One C atom captured by the Ta monovacancy in TaN (tantalum nitride) [P-6m2] (C coordinated to 1 N, host N displaced off-site, vacancy formation energy included, C referenced to diamond and removed Ta to elemental Ta) was studied in PBEsol on rescaled r2SCAN geometries (remark: not checked against measurements), where its solution energy without ZPE correction equals 6.62 eV.
Within HSE06, hydrogen interstitial (H_i) in a-In-Ga-Zn-O with In:Ga:Zn = 1:3:2 (independent structural model 7 with 168 atoms) (remark: a learned potential made the glass; not checked against measurements; the RPA puts such levels lower in energy) is found to have a level depth EC − ε(+1/-1) with each charge at its own most stable site (charge -1 limited to the hydride form) of -0.39 eV and an EC − ε(+1/-1) with each charge state at its lowest-energy site of -0.15 eV.
Within DD-r2SCAN, substitutional copper in silicon-I (lowest formation energy configuration for each q) (remark: the spin is unsure) is found to have a minimum principal component of the elastic dipole tensor for q = 0 (positive = expansive) of -10.5 eV, a middle principal value of the elastic dipole tensor Pij at q = 0 (positive = expands the crystal) of -1.3 eV and a highest principal component of the elastic dipole tensor, P_max (charge state 0, positive for expansion of the host) of 5.1 eV.
the gas-phase dissociative electron attachment e⁻ + SnMe(vinyl) → Sn(vinyl) + CH3⁻ was studied in B2GP-PLYP-D3(BJ)//ωB97X-D3(BJ) (remark: not checked against measurements), where its thermochemical reaction threshold ΔE(0 K) equals 2.38 eV.
Within LAK on r2SCAN geometries, an O atom (bonded to 1 In, 1 Ga and 2 Zn; 2.55 Å from the defect) at an O vacancy (charge 0; the missing O was bonded to 1 In, 1 Ga and 2 Zn; nearest metals Ga at 1.5 Å, In at 1.9 Å, Zn at 2.4 Å, Zn at 2.5 Å and Zn at 3.6 Å) in a-InGaZnO4 at a low density of 5.24 g/cm³ (remark: such values missed their lab check; a learned potential made the glass) is found to have a ¹⁷O quadrupole coupling C_Q (eQV_zz/h) of 3.53 MHz.
the reaction CHCO* → CHC* + O* on Ir(111) was studied in harmonic transition-state theory on r2SCAN+rVV10//rev-vdW-DF2 (remark: the same calculation in rev-vdW-DF2 missed its lab check on barriers), where its log10 of the forward rate constant in s⁻¹ at 200 °C equals -7.9, its log10 of the forward rate constant in s⁻¹ at 300 °C equals -4.3, its log10 of the forward rate constant in s⁻¹ at 400 °C equals -1.8 and its log10 of the site-normalized backward rate constant in s⁻¹ at unit coverages, 300 °C equals -0.1.
Within transition-state theory on r2SCAN+rVV10 (no better than guessing on published processes), the initial uptake of tetrakis(tert-butoxo)hafnium after the inhibitor butanethiol (100 Pa; a full layer wherever it stays) on clean Cu(111) compared with amorphous HfO2 with an OH density of 6.7 nm⁻² (gas-phase precursor at a pressure of 10 Pa) (remark: this method missed its lab check on sticking probabilities; first steps on ideal surfaces, not a film's selectivity; one patch of a glass that a learned potential made; the limits are for a further step that takes 1 s or no time; this approach missed its lab check on selectivity; uptake on Cu(111) is rough; uptake on HfO2 is rough) is found to have a log10 uptake-rate ratio, Cu(111) over HfO2, at 150 °C (lower bound) of -35.0, a log10 uptake-rate ratio, Cu(111) over HfO2, at 250 °C (lower bound) of -28.0, an upper end of the range of log10(rate on Cu(111) / rate on HfO2) for uptake at 150 °C of -20.8 and an upper end of the range of log10(rate on Cu(111) / rate on HfO2) for uptake at 250 °C of -16.3.
Within HSE06 + Boltzmann transport with a constant mean free path, SnPdY [Pnma] (r2SCAN cell and atomic positions, with c > a > b) (remark: not checked against measurements) is found to have a transverse orbital magnetoresistance Δρ/ρ at Bλ = 100 T nm (averaged over three axes) of 2.4 %, a transverse orbital magnetoresistance Δρ/ρ at Bλ = 1000 T nm (averaged over three axes) of 46 %, an orbital Δρ/ρ (B ∥ I, three-axis average, Bℓ = 100 T nm) of 1.4 % and an orbital Δρ/ρ (B ∥ I, three-axis average, Bℓ = 1000 T nm) of 25 %.